Simulation summary

Compound; System; Functional; Bader charge of the reacting As atom at the transition state [e]; Bader charge of the reacting Ga atom at the transition state [e]; Bader charge of the reacting C atom at the transition state [e]; Bader charge of the reacting Cl atom at the transition state [e]
clean GaAs (110) facet; "reaction CCl4(g) → CCl3* + Cl* (dissociative adsorption; CCl3 goes to the As atom and Cl to the Ga atom) at two bonded surface atoms (bare Ga and bare As), slab model with a 1.35 nm² lateral cell"; r²SCAN+rVV10; -0.63; 0.85; 0.47; -0.48